We ran PET-MAD-S 1.6 (machine-learned potential) on IrSbSe in Pmn21 (remark: without LO-TO splitting) and found that its highest optical phonon frequency at Γ is 233 cm-1.
We ran PET-OMat-S (machine-learned potential) on AlSc3Ru2 in P4/mmm and found that its incompressibility is 108 GPa.
We ran r²SCAN on Cs2NaInI4 in P2/m ((001) biaxial strain, ε = +1%) and found that its a is 8.971 angstrom, its length of lattice vector b is 5.137 angstrom, its lattice parameter c is 8.880 angstrom, its mass per unit volume is 3.916 g/cm3, its average distance from each atom to its closest neighbor is 3.517 angstrom and its distance from indium to the closest atom in its first coordination shell is 3.521 angstrom.
We ran PBEsol on Zn4SSeTe2 in P3m1 (remark: without LO-TO splitting) and found that its highest optical phonon frequency at Γ is 308 cm-1.
When ZrReS2Te2 in P3m1 is calculated with rev-vdW-DF2, the DOS within ~0.2 eV of EF is 0.636 states/eV per atom.
When Al5N2P3 in R3m (keeping the Al5N2As3 lattice) is calculated with PET-OMat-S (machine-learned potential), the frequency of the lowest Γ-point optical mode (negative values denote imaginary frequencies) is 80.80 cm-1.
When Pt2CuAl in Pmmm is calculated with HSE06, the frequency of the lowest Γ-point optical mode (negative values denote imaginary frequencies) is 89.40 cm-1.
We ran r²SCAN on In3GaP3Sb in R3m (-3% uniaxial strain along [1-100]) and found that its average volume per atom is 26.1 Å^3/atom.
When Pb2MnTeO6 in Fm-3m is calculated with r²SCAN (remark: not the ground state; without LO-TO splitting), the highest optical phonon frequency at Γ is 691 cm-1.
When Zn3Al in P63/mmc is calculated with HSE06, the DOS within ~0.2 eV of EF is 0.286 states/eV per atom.
We ran HSEsol on FePt2Ni in P4/mmm (uniaxially strained by -1.5% along [001]) (remark: without LO-TO splitting) and found that its highest optical phonon frequency at Γ is 250 cm-1.
We ran LDA on TiTaNbC3 in P-3m1 and found that its average volume per atom is 10.4 Å^3/atom.
When ordered Mg0.25Zn0.75Se0.5Te0.5 in P3m1 ((0001) biaxial strain, ε = -3.6%) is calculated with vdW-DF-cx, the E_strained − E_unstrained is 20.45 meV per atom and the avg. in-plane stress (+ = tension) is -3.568 GPa.
When ordered AlTe0.25Se0.25S0.5 in R3m is calculated with GW (G0W0@r2SCAN), the calculated minimum direct band gap is 2.561 eV.
We ran LDA on K3ClBr2 in P-3m1 (at a pressure of 0.5 GPa) and found that its average volume per atom is 30.3 Å^3/atom.
When ZnWN2 in P63mc is calculated with HSE06 (remark: doubtful), the calculated minimum direct band gap is 1.892 eV.
We ran r²SCAN on γ-KNO3 (remark: doubtful) and found that its directionally averaged hole effective mass (harmonic mean) is 3.476 m₀.
We ran PBEsol on TiNbO4 in I-4m2 (uniaxially strained by -2% along [001]) and found that its average volume per atom is 12.0 Å^3/atom.
When ordered Sn0.75Si0.25O2 in C2 is calculated with r²SCAN (remark: doubtful), the directionally averaged hole effective mass (harmonic mean) is 6.204 m₀.
When Ni5SiAs in P4/mmm is calculated with r²SCAN, the frequency of the lowest Γ-point optical mode (negative values denote imaginary frequencies) is 148.6 cm-1.
When La3Tl2Ga in P-3m1 is calculated with PBEsol, the frequency of the lowest Γ-point optical mode (negative values denote imaginary frequencies) is 45.91 cm-1.
We ran r²SCAN on KMgCuS2 in P2/c (remark: without LO-TO splitting) and found that its highest optical phonon frequency at Γ is 415 cm-1.
We ran PBEsol on MgZn2WAs4 in I-42m and found that its DOS within ~0.2 eV of EF is 0.111 states/eV per atom, its G_VRH is 15.21 GPa, its polycrystalline Young's modulus (Hill) is 42.24 GPa, its elastic stiffness constant C11 is 83.63 GPa, its elastic stiffness constant C12 is 52.59 GPa and its elastic stiffness constant C13 is 53.80 GPa.
We ran PBEsol on SrGeF6 in Fm-3m (+2.4% biaxial strain in the (111) plane, other dimensions held) and found that its E_strained − E_unstrained is 7.000 meV per atom and its avg. in-plane stress (+ = tension) is 2.377 GPa.